{"formula": "Te-doped AlN (P63mc, 6.25% of N sites substituted, 3.0×10²¹ cm⁻³)", "case": "periodic array of neutral dopants, at the undoped r2SCAN lattice, no spin-orbit coupling", "xc": "HSE06 on r²SCAN geometries", "remark": "not checked against measurements", "calculated intrinsic band gap of the host material [eV]": 5.584}
{"formula": "cubic BN (F-43m) doped with Se on 6.25% of the N sites (5.3×10²¹ cm⁻³)", "case": "periodic array of neutral dopants, at the undoped r2SCAN lattice, no spin-orbit coupling", "xc": "TASK on r²SCAN geometries", "remark": "not checked against measurements", "calculated intrinsic band gap of the host material [eV]": 5.445}
{"formula": "heavily iodine-doped SnO2 (P42/mnm) with 1.04% oxygen-site substitution (5.7×10²⁰ cm⁻³)", "case": "periodic array of neutral dopants, at the undoped r2SCAN lattice, site symmetry m, no spin-orbit coupling", "xc": "LAK on r²SCAN geometries", "remark": "not checked against measurements", "calculated intrinsic band gap of the host material [eV]": 2.185}
{"formula": "2H-MoTe2 (P63/mmc) with Os on 4.17% of the Mo sites (5.4×10²⁰ cm⁻³)", "case": "bulk layered crystal, periodic array of neutral dopants, at the undoped r2SCAN+rVV10 lattice, site symmetry mm2, no spin-orbit coupling", "xc": "HSE06 on r²SCAN+rVV10 geometries", "remark": "not checked against measurements", "calculated intrinsic band gap of the host material [eV]": 1.180}
{"formula": "Ge-doped AlP (F-43m, 6.25% of Al sites substituted, 1.5×10²¹ cm⁻³)", "case": "periodic array of neutral dopants, at the undoped r2SCAN lattice, no spin-orbit coupling", "xc": "r²SCAN", "remark": "not checked against measurements", "calculated intrinsic band gap of the host material [eV]": 1.933}
{"formula": "AlN (P63mc) with Ge on 2.78% of the Al sites (1.3×10²¹ cm⁻³)", "case": "periodic array of neutral dopants, at the undoped r2SCAN lattice, no spin-orbit coupling", "xc": "HSE06 on r²SCAN geometries", "remark": "not checked against measurements", "calculated intrinsic band gap of the host material [eV]": 5.582, "calculated doped-supercell band gap (filled to empty bands, sampled k-points) [eV]": 0.915}
{"formula": "MgZnO2(Pmc21):Mo_Zn 12.5%, 2.6×10²¹ cm⁻³", "case": "ordered alloy, periodic array of neutral dopants, at the undoped r2SCAN lattice, site symmetry m, no spin-orbit coupling", "xc": "TASK on r²SCAN geometries", "remark": "not checked against measurements", "calculated intrinsic band gap of the host material [eV]": 3.776}
{"formula": "AlN (P63mc) with S on 6.25% of the N sites (3.0×10²¹ cm⁻³)", "case": "periodic array of neutral dopants, at the undoped r2SCAN lattice, no spin-orbit coupling", "xc": "HSE06 on r²SCAN geometries", "remark": "not checked against measurements", "calculated intrinsic band gap of the host material [eV]": 5.584}
{"formula": "Tl-doped ZnO (P63mc, 6.25% of Zn sites substituted, 2.6×10²¹ cm⁻³)", "case": "periodic array of neutral dopants, at the undoped r2SCAN lattice, no spin-orbit coupling", "xc": "HSE06 on r²SCAN geometries", "remark": "not checked against measurements", "calculated intrinsic band gap of the host material [eV]": 2.514}
{"formula": "Ge (Fd-3m) with Se on 1.56% of the Ge sites (6.8×10²⁰ cm⁻³)", "case": "periodic array of neutral dopants, at the undoped r2SCAN lattice, no spin-orbit coupling, conduction band edge taken at L", "xc": "LAK on r²SCAN geometries", "remark": "not checked against measurements", "calculated intrinsic band gap of the host material [eV]": 0.754}
{"formula": "GaN (P63mc) with Hf on 2.78% of the Ga sites (1.2×10²¹ cm⁻³)", "case": "periodic array of neutral dopants, at the undoped r2SCAN lattice, no spin-orbit coupling", "xc": "r²SCAN", "remark": "not checked against measurements", "calculated intrinsic band gap of the host material [eV]": 2.327}
{"formula": "α-Ga2O3 (R-3c) with In/(In+Ga) = 3.12% (1.3×10²¹ cm⁻³)", "case": "periodic array of neutral dopants, at the undoped r2SCAN lattice, no spin-orbit coupling", "xc": "TASK on r²SCAN geometries", "remark": "not checked against measurements", "calculated intrinsic band gap of the host material [eV]": 4.579, "calculated doped-supercell band gap (filled to empty bands, sampled k-points) [eV]": 4.553}